Formula	Symmetry	Functional	Result
Cd2Rh2Ge	C2/m	HSE12s	near-Fermi-level density of states (DOS, window half-width ≈ 0.4 eV) 0.333 states/eV per atom
AgMg3Zn2	Amm2	DFT-LDA	near-Fermi-level density of states (DOS, window half-width ≈ 0.4 eV) 0.249 states/eV per atom; ΔE_mix vs. P-62m AgZn5 and P-62m AgMg5 -25.01 meV/atom